Simulation summary

compound, space group, case, functional, volume per atom [Å^3/atom]
hexagonal Ti3Pd3GeSi2, No. 189, -, PET-OMat-S (machine-learned potential), 15.4
YSc2InN4, R3m, -, MACE-MPA-0+D3(BJ) (machine-learned potential), 12.4
cubic Mo6PtSi, No. 200, -, DFT (PBEsol), 14.8
tetragonal V2Se5, No. 139, at 4 GPa, PET-OMat-S (machine-learned potential), 31.7
monoclinic ordered Ba0.5Sr0.5TeO3, No. 6, +2% biaxial strain in the (001) plane, DFT-LDA, 17.0
orthorhombic NbMo3S8, No. 25, -, PBE+D3(BJ), 17.5
monoclinic K2Pb2Se5, No. 15, -, SCAN, 30.3
monoclinic ScInGaN3, No. 15, -, DFT (PBE), 11.5